Simulation summary

PBE+D3(BJ) gives Na₂MgF₄ in I4/mmm a m_e* of 0.57 m_0.

HSE predicts that beta-MoSi₂ has a calculated E_g of 0.57 eV.